Relaxed structures from a DFT study of interstitial Ni at the P core of the Lomer edge dislocation in GaP (F-43m)

They can include metastable forms and reference structures, such as a clean host or a free molecule. Learned potentials proposed many of the starting structures, and made any amorphous part.

The host after the guest has left (280 Ga and 280 P atoms), relaxed in r2SCAN:
560
Lattice="19.1433 -19.3605 -1.9294 19.1434 19.3605 1.9258 0 0 15.4207" pbc="T T T"
Ga 19.24 -17.285 0.018
P 21.244 -15.906 0.008
P 17.486 -15.798 0.035
Ga 19.674 -11.762 0.008
Ga 23.503 -11.799 0.007
Ga 15.914 -11.69 0.003
Ga 12.145 -11.545 -0.009
P 21.601 -10.384 0.005
P 25.49 -10.449 0.01
P 10.205 -10.291 -0.009
P 14.073 -10.289 -0.005
P 17.82 -10.348 0.002
Ga 8.288 -6.452 -0.004
Ga 12.113 -6.45 -0.004
Ga 15.858 -6.334 -0.001
Ga 19.565 -6.238 0.003
Ga 23.408 -6.224 0.011
Ga 27.315 -6.148 0.035
Ga 31.281 -6.09 0.004
P 10.2 -5.192 -0.002
P 6.463 -5.044 -0.001
P 13.936 -5.043 -0.002
P 17.627 -4.852 -0.001
P 21.423 -4.837 0.001
P 25.283 -4.787 0.004
P 29.254 -4.697 0.044
P 33.324 -4.722 0.019
Ga 8.893 -1.31 0
Ga 11.52 -1.306 0.001
Ga 5.364 -0.804 0.004
Ga 15.054 -0.801 0.003
Ga 1.552 -0.71 0.01
Ga 18.874 -0.718 0.004
Ga 22.709 -0.677 0.006
Ga 36.012 -0.645 0.027
Ga 26.623 -0.509 -0.018
Ga 32.074 0.137 0.342
Ga 31.138 2.197 1.638
Ga 27.716 2.409 1.759
P 29.485 3.857 1.798
P 18.82 -18.64 1.932
Ga 21.428 -14.542 1.938
P 23.43 -13.194 1.935
P 19.585 -13.115 1.943
P 15.842 -13.017 1.924
Ga 10.202 -9.001 1.916
Ga 14.06 -8.999 1.921
Ga 17.815 -9.012 1.929
Ga 21.591 -9 1.935
Ga 25.469 -9.026 1.945
Ga 29.342 -9.005 1.938
P 8.27 -7.735 1.924
P 12.133 -7.733 1.924
P 15.932 -7.645 1.927
P 19.673 -7.602 1.931
P 23.511 -7.619 1.938
Ga 10.203 -3.943 1.94
Ga 6.562 -3.743 1.927
Ga 13.844 -3.74 1.926
Ga 17.443 -3.499 1.93
Ga 21.25 -3.464 1.93
Ga 25.183 -3.378 1.925
Ga 33.453 -3.28 1.918
Ga 29.299 -3.148 1.898
P 4.935 -2.131 1.933
P 15.472 -2.13 1.931
P 19.246 -2.069 1.928
P 23.093 -2.041 1.925
P 35.592 -2.012 1.931
P 27.071 -1.919 1.897
P 31.562 -1.793 1.87
Ga 7.903 1.846 1.947
Ga 12.525 1.847 1.946
Ga 3.938 2.023 1.941
Ga 16.5 2.021 1.936
Ga 20.36 2.063 1.933
Ga 24.153 2.114 1.917
P 10.213 3.013 1.94
P 6.034 3.338 1.933
P 14.397 3.337 1.932
P 18.345 3.446 1.932
P 22.17 3.489 1.93
P 25.803 3.703 1.905
P 32.93 3.709 1.932
Ga 8.273 7.438 1.939
Ga 12.141 7.442 1.938
Ga 16.053 7.569 1.935
Ga 19.891 7.588 1.931
Ga 23.652 7.654 1.919
Ga 27.42 7.794 1.91
P 10.204 8.905 1.941
P 14.059 8.927 1.94
P 17.957 8.981 1.935
P 21.743 9.004 1.926
P 25.492 9.055 1.919
Ga 23.684 13.023 1.926
Ga 19.963 13.133 1.932
Ga 16.089 13.188 1.94
P 18.099 14.543 1.934
P 21.912 14.508 1.929
Ga 17.638 -14.471 1.958
P 27.386 -7.571 1.955
P 8.467 -2.465 1.969
P 11.938 -2.464 1.969
Ga 34.677 2.236 1.981
Ga 29.408 5.191 3.71
Ga 15.905 -11.689 3.844
Ga 12.132 -11.559 3.824
P 10.203 -10.295 3.839
P 14.061 -10.298 3.842
P 33.341 -4.718 3.848
P 29.343 -4.609 3.844
Ga 26.775 -0.592 3.84
P 24.637 0.773 3.846
P 34.076 0.809 3.845
P 28.24 1.259 3.81
P 30.473 1.264 3.797
Ga 25.675 5.032 3.818
Ga 33.048 5.052 3.83
P 23.738 6.328 3.843
P 27.48 6.46 3.796
P 31.275 6.512 3.824
Ga 25.491 10.35 3.844
Ga 19.191 -17.296 3.859
P 17.39 -15.861 3.858
P 21.207 -15.916 3.859
Ga 19.677 -11.754 3.863
Ga 23.503 -11.799 3.864
P 25.491 -10.45 3.87
P 21.604 -10.38 3.863
P 17.815 -10.35 3.854
Ga 8.289 -6.454 3.856
Ga 12.117 -6.452 3.856
Ga 15.861 -6.331 3.854
Ga 19.579 -6.233 3.858
Ga 23.437 -6.208 3.86
Ga 27.372 -6.096 3.859
Ga 31.313 -6.077 3.86
P 10.202 -5.2 3.87
P 6.466 -5.045 3.857
P 13.939 -5.042 3.856
P 17.638 -4.854 3.857
P 21.446 -4.836 3.858
P 25.33 -4.77 3.858
Ga 8.997 -1.187 3.884
Ga 11.415 -1.185 3.884
Ga 5.337 -0.793 3.865
Ga 15.078 -0.791 3.863
Ga 1.49 -0.713 3.862
Ga 18.927 -0.717 3.857
Ga 22.813 -0.675 3.85
Ga 31.899 -0.599 3.888
Ga 35.885 -0.65 3.859
P 7.439 0.519 3.862
P 12.977 0.519 3.862
P 3.545 0.671 3.861
P 16.875 0.669 3.858
P 20.746 0.71 3.855
Ga 10.213 4.481 3.872
Ga 6.176 4.726 3.865
Ga 14.251 4.727 3.863
Ga 18.147 4.814 3.86
Ga 21.965 4.844 3.854
P 8.258 5.991 3.867
P 12.165 5.994 3.866
P 16.139 6.17 3.862
P 20.006 6.221 3.859
Ga 21.734 10.344 3.853
Ga 14.062 10.367 3.865
Ga 17.948 10.374 3.861
P 23.62 11.708 3.852
P 12.131 11.832 3.867
P 16.022 11.773 3.864
P 19.873 11.763 3.859
Ga 18.288 15.913 3.865
Ga 22.104 15.862 3.86
P 20.304 17.298 3.858
Ga 27.713 2.532 5.736
Ga 31.004 2.544 5.722
P 29.356 4.088 5.735
Ga 27.437 7.767 5.724
P 18.812 -18.643 5.787
Ga 17.615 -14.488 5.766
Ga 21.416 -14.547 5.783
P 23.419 -13.2 5.785
P 19.567 -13.128 5.778
P 15.84 -13.009 5.773
Ga 10.202 -9.011 5.772
Ga 14.056 -9.009 5.774
Ga 17.817 -9.009 5.779
Ga 21.601 -8.993 5.787
Ga 25.487 -9.006 5.788
Ga 29.352 -8.999 5.791
P 8.271 -7.743 5.78
P 12.133 -7.741 5.78
P 15.928 -7.651 5.779
P 19.679 -7.601 5.784
P 23.524 -7.608 5.787
P 27.417 -7.537 5.79
Ga 10.205 -3.902 5.787
Ga 6.573 -3.734 5.785
Ga 13.837 -3.731 5.784
Ga 17.456 -3.493 5.783
Ga 21.272 -3.458 5.783
Ga 25.211 -3.373 5.784
Ga 33.483 -3.361 5.802
Ga 29.34 -3.216 5.801
P 8.45 -2.449 5.789
P 11.959 -2.448 5.789
P 4.926 -2.137 5.787
P 15.485 -2.135 5.784
P 19.267 -2.07 5.783
P 23.125 -2.038 5.781
P 35.571 -2.022 5.789
P 27.137 -1.934 5.784
P 31.557 -1.931 5.83
Ga 7.875 1.842 5.792
Ga 12.546 1.844 5.792
Ga 3.906 2.017 5.789
Ga 16.516 2.018 5.787
Ga 20.376 2.056 5.783
Ga 24.167 2.1 5.773
Ga 34.547 2.116 5.772
P 10.211 3 5.79
P 6.01 3.337 5.789
P 14.412 3.339 5.789
P 18.359 3.444 5.787
P 22.183 3.483 5.782
P 25.766 3.736 5.766
P 32.947 3.751 5.77
Ga 8.276 7.44 5.794
Ga 12.145 7.445 5.794
Ga 16.054 7.572 5.789
Ga 19.893 7.589 5.784
Ga 23.655 7.654 5.769
P 10.209 8.909 5.795
P 14.062 8.931 5.793
P 17.959 8.982 5.789
P 21.746 9.003 5.779
P 25.506 9.039 5.756
Ga 23.689 13.023 5.78
Ga 19.967 13.131 5.788
Ga 16.095 13.187 5.787
P 18.101 14.537 5.791
P 21.913 14.504 5.786
Ga 19.208 -17.291 7.705
P 21.218 -15.912 7.711
P 17.43 -15.826 7.694
Ga 19.669 -11.766 7.704
Ga 23.502 -11.801 7.709
Ga 15.912 -11.685 7.697
Ga 12.136 -11.552 7.706
P 25.491 -10.451 7.707
P 21.598 -10.389 7.707
P 10.202 -10.293 7.706
P 14.066 -10.296 7.706
P 17.818 -10.347 7.706
Ga 8.291 -6.448 7.705
Ga 12.115 -6.445 7.704
Ga 15.862 -6.332 7.705
Ga 19.581 -6.231 7.71
Ga 23.439 -6.208 7.713
Ga 27.372 -6.107 7.725
Ga 31.319 -6.095 7.732
P 10.202 -5.189 7.707
P 6.463 -5.048 7.708
P 13.944 -5.045 7.707
P 17.641 -4.854 7.709
P 21.451 -4.834 7.711
P 25.337 -4.77 7.714
P 33.353 -4.748 7.74
P 29.348 -4.63 7.744
Ga 8.997 -1.196 7.709
Ga 11.415 -1.194 7.709
Ga 5.335 -0.795 7.713
Ga 15.08 -0.792 7.711
Ga 1.486 -0.715 7.715
Ga 18.932 -0.718 7.71
Ga 22.817 -0.678 7.71
Ga 35.888 -0.663 7.717
Ga 26.774 -0.586 7.711
P 7.437 0.515 7.713
P 12.978 0.515 7.713
P 3.539 0.668 7.715
P 16.879 0.667 7.712
P 20.752 0.71 7.711
P 24.642 0.775 7.71
P 34.075 0.8 7.714
P 28.236 1.276 7.693
P 30.474 1.28 7.678
Ga 10.212 4.475 7.716
Ga 6.169 4.726 7.715
Ga 14.254 4.73 7.715
Ga 18.147 4.815 7.713
Ga 21.962 4.843 7.708
Ga 25.659 5.051 7.696
Ga 33.043 5.077 7.689
Ga 29.348 5.331 7.669
P 8.257 5.988 7.717
P 12.166 5.993 7.718
P 16.14 6.174 7.717
P 20.004 6.223 7.713
P 23.723 6.338 7.703
P 27.416 6.536 7.686
P 31.277 6.545 7.694
Ga 21.738 10.342 7.708
Ga 25.501 10.333 7.691
Ga 14.067 10.369 7.72
Ga 17.949 10.375 7.716
P 23.629 11.698 7.702
P 12.139 11.837 7.721
P 16.025 11.776 7.719
P 19.877 11.76 7.715
Ga 18.279 15.914 7.718
Ga 22.099 15.865 7.713
P 20.29 17.294 7.715
Ga 31.934 -0.575 7.756
P 18.858 -18.627 9.642
Ga 17.633 -14.483 9.63
Ga 21.428 -14.543 9.637
P 23.429 -13.195 9.639
P 19.58 -13.122 9.635
P 15.861 -12.997 9.633
Ga 10.202 -9.003 9.633
Ga 14.062 -9.001 9.63
Ga 17.814 -9.013 9.636
Ga 21.589 -9.005 9.633
Ga 25.469 -9.028 9.634
Ga 29.344 -9.005 9.65
P 8.269 -7.739 9.631
P 12.134 -7.737 9.63
P 15.931 -7.646 9.634
P 19.673 -7.605 9.634
P 23.509 -7.624 9.631
P 27.388 -7.571 9.634
Ga 10.204 -3.904 9.629
Ga 6.574 -3.735 9.633
Ga 13.835 -3.732 9.632
Ga 17.45 -3.495 9.635
Ga 21.262 -3.46 9.639
Ga 25.191 -3.384 9.646
P 8.451 -2.449 9.629
P 11.957 -2.449 9.629
P 4.929 -2.136 9.639
P 15.482 -2.135 9.637
P 19.26 -2.07 9.638
P 23.114 -2.038 9.64
P 27.116 -1.936 9.647
Ga 7.879 1.843 9.634
Ga 12.543 1.844 9.634
Ga 3.915 2.019 9.638
Ga 16.511 2.019 9.637
Ga 20.368 2.059 9.636
Ga 24.156 2.105 9.639
Ga 34.612 2.182 9.588
Ga 27.703 2.534 9.642
Ga 31.004 2.574 9.595
P 10.212 3.002 9.64
P 6.014 3.338 9.641
P 14.409 3.34 9.641
P 18.354 3.446 9.639
P 22.175 3.487 9.636
P 25.759 3.739 9.631
P 32.957 3.765 9.622
P 29.341 4.102 9.612
Ga 8.276 7.44 9.642
Ga 12.144 7.446 9.645
Ga 16.052 7.574 9.646
Ga 19.887 7.593 9.641
Ga 23.649 7.652 9.638
Ga 27.414 7.802 9.626
P 10.209 8.911 9.647
P 17.953 8.989 9.648
P 21.743 9.005 9.639
P 25.484 9.058 9.632
Ga 23.693 13.018 9.631
Ga 19.968 13.132 9.642
P 18.101 14.537 9.647
P 21.915 14.501 9.638
Ga 33.487 -3.343 9.671
Ga 29.308 -3.209 9.699
P 35.586 -2.018 9.653
P 31.588 -1.883 9.726
P 14.06 8.936 9.65
Ga 16.106 13.171 9.657
P 10.2 -5.2 11.546
Ga 8.998 -1.189 11.535
Ga 11.414 -1.187 11.535
Ga 32.183 -0.412 11.541
P 34.227 0.907 11.527
P 30.469 1.246 11.512
Ga 33.071 5.093 11.54
Ga 19.239 -17.284 11.572
P 21.241 -15.906 11.569
P 17.461 -15.816 11.567
Ga 19.674 -11.763 11.566
Ga 23.503 -11.8 11.568
Ga 15.912 -11.687 11.571
Ga 12.146 -11.543 11.564
P 21.6 -10.385 11.565
P 25.49 -10.449 11.569
P 10.206 -10.29 11.561
P 14.073 -10.288 11.56
P 17.82 -10.349 11.565
Ga 8.286 -6.453 11.557
Ga 12.114 -6.451 11.556
Ga 15.855 -6.333 11.562
Ga 19.564 -6.24 11.561
Ga 23.406 -6.229 11.556
Ga 27.316 -6.151 11.558
Ga 31.285 -6.082 11.605
P 6.464 -5.044 11.562
P 13.935 -5.042 11.56
P 17.628 -4.854 11.563
P 21.424 -4.841 11.563
P 25.283 -4.793 11.565
P 29.253 -4.692 11.587
P 33.314 -4.685 11.636
Ga 5.348 -0.793 11.561
Ga 15.07 -0.79 11.558
Ga 1.518 -0.712 11.568
Ga 18.912 -0.716 11.563
Ga 22.785 -0.672 11.565
Ga 26.722 -0.615 11.589
Ga 35.959 -0.645 11.564
P 7.445 0.521 11.564
P 12.972 0.52 11.563
P 3.56 0.674 11.569
P 16.865 0.671 11.565
P 20.73 0.715 11.564
P 24.613 0.78 11.567
P 28.225 1.242 11.559
Ga 10.212 4.482 11.561
Ga 6.176 4.726 11.568
Ga 14.248 4.728 11.569
Ga 18.142 4.815 11.567
Ga 21.955 4.846 11.565
Ga 25.662 5.031 11.579
Ga 29.343 5.307 11.567
P 8.258 5.991 11.569
P 12.164 5.995 11.571
P 16.135 6.171 11.572
P 19.999 6.224 11.567
P 23.728 6.329 11.567
P 27.415 6.525 11.563
P 31.276 6.528 11.568
Ga 21.733 10.346 11.567
Ga 25.491 10.348 11.562
Ga 14.062 10.37 11.583
Ga 17.944 10.38 11.582
P 23.62 11.708 11.564
P 12.132 11.836 11.595
P 16.017 11.784 11.596
P 19.872 11.764 11.571
Ga 18.289 15.912 11.574
Ga 22.104 15.863 11.565
P 20.297 17.295 11.571
Ga 31.063 2.729 13.181
P 18.903 -18.623 13.505
Ga 17.638 -14.476 13.507
Ga 21.433 -14.542 13.499
P 23.432 -13.193 13.498
P 19.586 -13.119 13.497
P 15.85 -13.011 13.496
Ga 10.203 -9.001 13.488
Ga 14.062 -8.999 13.49
Ga 17.816 -9.012 13.494
Ga 21.59 -9.002 13.495
Ga 25.468 -9.022 13.5
Ga 29.333 -9.01 13.504
P 8.27 -7.735 13.488
P 12.134 -7.733 13.487
P 15.932 -7.645 13.49
P 19.672 -7.602 13.493
P 23.508 -7.617 13.496
P 27.386 -7.563 13.506
Ga 10.201 -3.944 13.476
Ga 6.566 -3.743 13.493
Ga 13.835 -3.741 13.492
Ga 17.416 -3.5 13.49
Ga 21.181 -3.471 13.49
Ga 24.999 -3.406 13.49
Ga 28.914 -3.349 13.539
P 8.469 -2.464 13.451
P 11.932 -2.464 13.452
P 4.944 -2.129 13.494
P 15.456 -2.127 13.491
P 19.207 -2.065 13.494
P 22.992 -2.039 13.495
P 26.824 -1.983 13.518
P 35.659 -1.982 13.511
P 29.939 -1.301 13.507
Ga 7.903 1.846 13.482
Ga 12.523 1.847 13.482
Ga 3.937 2.023 13.494
Ga 16.496 2.021 13.491
Ga 20.353 2.062 13.492
Ga 24.137 2.115 13.5
Ga 34.664 2.173 13.507
P 10.212 3.014 13.492
P 6.033 3.338 13.499
P 14.395 3.337 13.498
P 18.34 3.447 13.495
P 22.16 3.491 13.49
P 25.794 3.696 13.492
P 33.024 3.781 13.501
P 29.296 4.04 13.512
Ga 8.273 7.437 13.499
Ga 12.141 7.442 13.501
Ga 16.052 7.569 13.501
Ga 19.89 7.589 13.497
Ga 23.65 7.656 13.492
Ga 27.422 7.796 13.499
P 10.204 8.905 13.503
P 14.059 8.927 13.505
P 17.955 8.981 13.503
P 21.742 9.005 13.494
P 25.491 9.056 13.491
Ga 23.687 13.025 13.491
Ga 19.963 13.132 13.498
Ga 16.078 13.204 13.53
P 18.099 14.544 13.507
P 21.911 14.506 13.494
Ga 33.554 -3.252 13.577
Ga 27.706 2.384 13.611
P 32.064 -1.329 13.716
P 7.494 0.524 15.425
P 12.925 0.523 15.424
P 3.592 0.679 15.428
P 16.834 0.675 15.424
P 20.679 0.716 15.423
P 24.502 0.766 15.419
P 28.311 1.037 15.393
Ga 10.212 4.481 15.427
Ga 6.179 4.727 15.427
Ga 14.248 4.728 15.427
Ga 18.143 4.814 15.425
Ga 21.961 4.845 15.421
Ga 25.665 5.026 15.41
Ga 29.382 5.284 15.439
P 8.259 5.992 15.429
P 12.163 5.993 15.429
P 16.136 6.169 15.428
P 20.002 6.221 15.424
P 23.733 6.329 15.414
P 27.441 6.498 15.416
P 31.288 6.535 15.411
Ga 21.732 10.345 15.421
Ga 14.062 10.362 15.435
Ga 17.947 10.375 15.43
Ga 25.491 10.351 15.416
P 23.618 11.709 15.419
P 12.125 11.818 15.44
P 16.017 11.773 15.438
P 19.871 11.763 15.426
Ga 18.327 15.92 15.429
Ga 22.119 15.862 15.421
P 20.329 17.305 15.427
P 34.349 0.935 15.488
Ga 33.057 5.068 15.472
